DFT results

interstitial H near the interface of SiO2 on the polar faces of 4H-SiC (model 3) (5.0 Å into the 4H-SiC from interface 1, the Si face, (0001), of 4H-SiC against SiO2, bonded to 1 C + 1 Si at charge +1, bonded to 4 Si at charge -1) was studied in TASK (remark: one site in one model; a metastable level in HSE06; the same calculation in HSE06 missed its lab check), where its Et − Ev (+1/0), 4H-SiC equals 2.44 eV.